Computed values

1. CdZnW2O8 (No. 3), uniaxial strain ∥ [010]: +3%, transverse dimensions constant: HSE06@PBE calculated band gap 4.67 eV